Relaxed structures from a DFT study of these cases:
- off-center Ar on Cu's site in CuAl2 (I4/mcm)
- Ar on Al's site in CuAl2 (I4/mcm)
- Ar on Al's site near Al on Cu's site in CuAl2 (I4/mcm)

They can include metastable forms and reference structures, such as a clean host or a free molecule. Learned potentials proposed many of the starting structures, and made any amorphous part.

A periodic cell (Al128ArCu63), relaxed in r2SCAN:
192
Lattice="-12.0028 0 -9.6007 0 12.0028 -9.6007 12.0028 0 -9.6007" pbc="T T T"
Al 0.933 9.942 -26.371
Al 0.943 8.05 -23.991
Al -0.966 9.964 -24.003
Al -3.961 11.047 -24.006
Al 2.028 11.046 -23.995
Cu -0.003 6 -22.8
Cu -3.004 8.996 -22.805
Cu 2.992 9.007 -22.793
Cu -0.011 11.997 -22.8
Cu 5.98 12.001 -22.793
Al 2.031 6.967 -21.601
Al -0.964 8.043 -21.601
Al -4.999 9.95 -21.602
Al 0.941 9.954 -21.602
Al 6.937 9.951 -21.606
Al -7.646 10.645 -21.597
Al -2.058 11.05 -21.603
Al 3.935 11.055 -21.6
Cu -0.002 6.004 -20.4
Cu -3.007 8.995 -20.399
Cu 2.992 9.007 -20.409
Cu -0.01 11.997 -20.405
Cu 5.981 12.001 -20.408
Al -1.023 4.019 -19.187
Al -3.963 5.051 -19.199
Al 2.039 5.088 -19.16
Al -2.049 6.961 -19.2
Al 3.968 6.969 -19.2
Al -5.04 8.034 -19.183
Al 6.94 8.035 -19.194
Al 0.945 8.052 -19.209
Al -0.969 9.962 -19.208
Al 5.036 9.956 -19.21
Al -3.959 11.043 -19.194
Al 2.032 11.048 -19.212
Al 8.006 11.008 -19.206
Al 0.916 2.217 -19.063
Al -6.942 9.947 -19.088
Al -9.865 10.999 -19.022
Cu -0.006 0.007 -18.034
Cu -3.026 3.023 -17.992
Cu 3.018 3.021 -17.975
Cu -6.006 5.996 -17.998
Cu -0.014 6.018 -17.994
Cu 6.004 6.009 -17.993
Cu -8.999 8.951 -17.958
Cu -3.002 8.999 -18.002
Cu 2.993 9.004 -18.025
Cu 8.971 8.987 -17.991
Cu 5.991 12.001 -18.023
Al 2.051 0.957 -16.765
Al -0.961 2.048 -16.802
Al -5.05 3.963 -16.796
Al 0.959 3.97 -16.77
Al 6.958 3.964 -16.803
Al -2.057 5.059 -16.79
Al 3.963 5.053 -16.783
Al -9.963 6.939 -16.776
Al 2.041 6.947 -16.824
Al -3.965 6.954 -16.807
Al 8.04 6.952 -16.791
Al -6.953 8.04 -16.782
Al -0.967 8.045 -16.8
Al 5.049 8.043 -16.816
Al 11.034 8.043 -16.797
Al 0.935 9.941 -16.841
Al -5.047 9.95 -16.792
Al 6.95 9.954 -16.807
Al -8.045 11.046 -16.759
Al -2.05 11.036 -16.805
Al 9.952 11.041 -16.8
Al 3.945 11.051 -16.832
Al 5.066 2.06 -16.743
Cu -0.007 0.003 -15.605
Cu -2.996 3.002 -15.599
Cu 3 3.006 -15.579
Cu -6.001 6.004 -15.604
Cu -0.001 5.998 -15.598
Cu 6.001 5.998 -15.598
Cu -9.011 9 -15.576
Cu -3.015 8.989 -15.609
Cu 3.001 8.967 -15.644
Cu 8.998 9.002 -15.599
Cu -6.008 11.998 -15.576
Cu -0.016 12.001 -15.598
Al 5.056 9.952 -14.511
Al 2.026 10.996 -14.538
Al -2.045 0.949 -14.405
Al 3.942 0.958 -14.381
Al -5.029 2.039 -14.409
Al 0.958 2.037 -14.385
Al 6.942 2.045 -14.397
Al -0.95 3.95 -14.401
Al -6.92 3.964 -14.43
Al 5.039 3.967 -14.386
Al -3.956 5.04 -14.403
Al 2.05 5.047 -14.387
Al 8.04 5.049 -14.403
Al -9.968 5.078 -14.43
Al -2.05 6.937 -14.408
Al -8.04 6.963 -14.398
Al 3.961 6.956 -14.409
Al 9.953 6.961 -14.399
Al -5.058 8.032 -14.409
Al 0.964 8.027 -14.421
Al 6.962 8.039 -14.416
Al -0.983 9.905 -14.425
Al -6.963 9.95 -14.388
Al -3.986 11.019 -14.404
Cu -6.027 0.022 -13.216
Cu -2.982 2.991 -13.202
Cu 3.001 3.006 -13.188
Cu 8.982 3.002 -13.209
Cu -8.939 3.127 -13.225
Cu -5.996 6.005 -13.204
Cu 0.003 5.984 -13.2
Cu 6.006 6.004 -13.201
Cu -3.041 8.949 -13.214
Cu 3.004 9.015 -13.228
Cu -0.162 11.926 -13.212
Al 11.033 2.113 -12.062
Al 0.924 9.811 -12.073
Ar -9.596 0.671 -12.017
Al -3.969 0.962 -12
Al 2.029 0.965 -11.998
Al 8.016 0.971 -12.001
Al -0.949 2.036 -12.001
Al -6.864 2.132 -11.997
Al 5.044 2.052 -11.996
Al -11 3.985 -11.991
Al -4.983 4 -11.998
Al 0.96 3.952 -11.994
Al 6.953 3.961 -12.001
Al -2.037 5.033 -11.999
Al 9.961 5.042 -12.005
Al -8.021 5.1 -11.996
Al 3.952 5.053 -11.993
Al -3.959 6.923 -12.003
Al 2.041 6.964 -12.001
Al 8.05 6.951 -12
Al -6.972 8.033 -12
Al -1.011 7.991 -12.001
Al 5.066 7.999 -11.999
Al -2.204 10.972 -12.034
Cu -6.02 0.02 -10.783
Cu -2.981 2.992 -10.797
Cu 3.001 3.006 -10.797
Cu 8.999 2.998 -10.804
Cu -8.931 3.131 -10.757
Cu -5.993 6.007 -10.794
Cu 0.005 5.989 -10.796
Cu 6.008 6 -10.795
Cu -3.047 8.955 -10.798
Cu 2.99 9.012 -10.783
Al -0.05 11.959 -10.806
Al -2.047 0.948 -9.601
Al 3.944 0.961 -9.61
Al -5.025 2.036 -9.589
Al 0.956 2.038 -9.612
Al 6.942 2.048 -9.607
Al -6.908 3.969 -9.561
Al -0.951 3.953 -9.596
Al 5.036 3.964 -9.602
Al -3.953 5.041 -9.595
Al 2.046 5.044 -9.597
Al -2.05 6.939 -9.594
Al 3.959 6.95 -9.593
Al 0.963 8.034 -9.591
Al -1.021 9.853 -9.555
Al -7.974 0.997 -9.462
Al 9.833 0.966 -9.54
Cu -5.967 0.001 -8.362
Cu -0.009 0 -8.405
Cu -2.995 2.999 -8.4
Cu 2.991 3.001 -8.401
Cu -0.002 5.996 -8.398
Al -3.948 0.952 -7.181
Al 2.036 0.953 -7.22
Al 8.048 0.959 -7.212
Al -0.966 2.04 -7.202
Al 5.056 2.061 -7.244
Al 0.948 3.958 -7.206
Al 3.957 5.04 -7.201
Al -2.058 5.053 -7.206
Cu 6.032 0.003 -6.036
Cu -3.022 3.007 -6.008
Cu 2.988 3.003 -5.997
Cu -0.015 6.013 -6.002
Al 4.008 0.97 -4.945
Al 0.877 2.107 -4.872
Al -2.103 0.947 -4.831
Al -1.009 4.003 -4.821
